## Co4Ga2ScTa (P-6m2)
N12 results
DOS within ~0.2 eV of E_F: 1.026 states/eV per atom
spin polarisation near the Fermi level: -18.96 %
maximum local spin moment: 0.315 μB

## Al2GaInSb4 (P222)
WC results
DOS within ~0.2 eV of E_F: 0.383 states/eV per atom

## Ga2MgPd5 (I4/mmm), lattice parameters set to MgPd5Cd2 values
HISS results
DOS within ~0.2 eV of E_F: 0.296 states/eV per atom

## Sr2Au6In (Fm-3m), at 1.5 GPa
SCAN results
DOS within ~0.2 eV of E_F: 0.219 states/eV per atom

## AlCu2Ga4InLa2 (Pmm2), lattice parameters set to La2Au2AlInGa4 values
PBEsol results
DOS within ~0.2 eV of E_F: 0.308 states/eV per atom
Hill shear modulus: 41.02 GPa
Young's modulus (Voigt–Reuss–Hill average): 100.2 GPa
polycrystalline Poisson's ratio ν (Hill average): 0.222
polycrystalline longitudinal sound velocity: 4.176 km s⁻¹
shear sound speed (polycrystalline): 2.497 km s⁻¹

## Pt3Ti2W (P3m1)
PBEsol results
remark: doubtful: the average over energy may be far from the value at the Fermi level itself, and can even change the other way
DOS within ~0.2 eV of E_F: 1.102 states/eV per atom

## CaPdSn2 (Cmcm)
rev-vdW-DF2 results
DOS within ~0.2 eV of E_F: 0.421 states/eV per atom

## Ti5Pt (Cmmm), +1% uniaxial strain along [010]
PBEsol results
DOS within ~0.2 eV of E_F: 1.285 states/eV per atom
strain energy per atom: 0.304 meV per atom
uniaxial tensile stress (negative in compression): 1.016 GPa

## N2SbU2 (P-3m1)
HSE12 results
DOS within ~0.2 eV of E_F: 0.391 states/eV per atom
spin polarisation near the Fermi level: 69.74 %
maximum local spin moment: 1.445 μB

## Fe5Sc4Zr (P4/mmm)
HSE06 results
DOS within ~0.2 eV of E_F: 0.556 states/eV per atom
spin polarisation near the Fermi level: -14.68 %
maximum local spin moment: 3.114 μB

## Sr2Au3Ag4 (Fmmm), +1.5% uniaxial strain along [001]
HISS results
DOS within ~0.2 eV of E_F: 0.294 states/eV per atom
strain energy per atom: 1.168 meV per atom
uniaxial tensile stress (negative in compression): 1.079 GPa

## B2Ta3 (P4/mbm), (110) plane strained biaxially by -3%
SG4 results
DOS within ~0.2 eV of E_F: 0.270 states/eV per atom
strain energy per atom: 41.70 meV per atom
average in-plane stress (σ_xx + σ_yy)/2 (tensile > 0): -18.87 GPa

## Cr6IrRh (Pm-3)
AM05 results
DOS within ~0.2 eV of E_F: 1.556 states/eV per atom

## Co3Pd2Ni3 (P3m1)
PBEsol results
DOS within ~0.2 eV of E_F: 1.150 states/eV per atom
spin polarisation near the Fermi level: -70.58 %
maximum local spin moment: 1.855 μB

## P4SeY5 (R-3m), lattice parameters set to Sc5SeP4 values
r2SCAN results
DOS within ~0.2 eV of E_F: 0.156 states/eV per atom

## antimony dioxide (I41/amd)
WC results
DOS within ~0.2 eV of E_F: 0.242 states/eV per atom

## Ba3BiAs4 (Immm), +0.75% uniaxial strain along [001]
PBEsol results
DOS within ~0.2 eV of E_F: 0.366 states/eV per atom
strain energy per atom: 0.221 meV per atom
uniaxial tensile stress (negative in compression): 0.332 GPa

## MoSi2W3 (Fmm2), lattice parameters set to Ta3MoSi2 values
PBEsol results
DOS within ~0.2 eV of E_F: 0.679 states/eV per atom

## Hf2N4TiZr (C2/m), (100) plane strained biaxially by -3%
SCAN results
DOS within ~0.2 eV of E_F: 0.333 states/eV per atom

## C2SeSnV4 (P-6m2)
rMS-RPBEl results
DOS within ~0.2 eV of E_F: 0.714 states/eV per atom

## BPd2 (Pnnm)
HSE06 results
DOS within ~0.2 eV of E_F: 0.198 states/eV per atom

## Al3CoHf2 (Cmmm), lattice parameters set to Ti2CoAl3 values
PBEsol results
DOS within ~0.2 eV of E_F: 0.729 states/eV per atom

## Ni2PdSn2 (P3m1), (0001) plane strained biaxially by +0.5%
r2SCAN results
DOS within ~0.2 eV of E_F: 0.434 states/eV per atom
strain energy per atom: 0.688 meV per atom
average in-plane stress (σ_xx + σ_yy)/2 (tensile > 0): 1.531 GPa

## Pd3V (Pm-3m), +4.5% strain along [001], no Poisson relaxation
r2SCAN results
remark: doubtful: the cells may be in different spin or electronic states, so their differences needn't come from the stated change
DOS within ~0.2 eV of E_F: 1.129 states/eV per atom
avg. Fermi velocity v_F: 2.427 10⁵ m/s
spin polarisation near the Fermi level: 73.21 %
maximum local spin moment: 1.754 μB
strain energy per atom: 18.76 meV per atom
uniaxial tensile stress (negative in compression): 9.693 GPa

## Al3Mo2 (I4/mmm), (001) plane strained biaxially by +1.2%
HSE06 results
DOS within ~0.2 eV of E_F: 0.289 states/eV per atom
strain energy per atom: 4.217 meV per atom
average in-plane stress (σ_xx + σ_yy)/2 (tensile > 0): 3.573 GPa

## GaMnNb (I4mm)
PBEsol results
DOS within ~0.2 eV of E_F: 1.109 states/eV per atom
avg. Fermi velocity v_F: 1.929 10⁵ m/s
spin polarisation near the Fermi level: -3.37 %
Hill shear modulus: 52.30 GPa
Young's modulus (Voigt–Reuss–Hill average): 143.1 GPa
elastic tensor component C11: 259.1 GPa

## Cu4Ni3Rh (I4/mmm), external pressure of 15 GPa
HSE06 results
DOS within ~0.2 eV of E_F: 0.341 states/eV per atom
spin polarisation near the Fermi level: -36.08 %
maximum local spin moment: 0.841 μB

## BCeIr3 (Pm-3m), (001) plane strained biaxially by -0.8%
PBEsol results
remark: doubtful
DOS within ~0.2 eV of E_F: 1.666 states/eV per atom

## In5N2Sb3 (Imm2), lattice parameters set to In5N2As3 values
r2SCAN results
DOS within ~0.2 eV of E_F: 0.087 states/eV per atom

## Cd2Pt6Si (C2/m)
PBEsol results
remark: doubtful
DOS within ~0.2 eV of E_F: 0.449 states/eV per atom

## NiPt6In (P4/mmm)
MGGAC results
DOS within ~0.2 eV of E_F: 1.164 states/eV per atom

## GeNi3Si2Ti3 (P-6), lattice parameters set to Ti3Pd3Si2Ge values
MGGAC results
DOS within ~0.2 eV of E_F: 0.615 states/eV per atom